DFT results

## Ga2PSb [R3m]
HSE06 results
calculated Eg^dir: 0.283 eV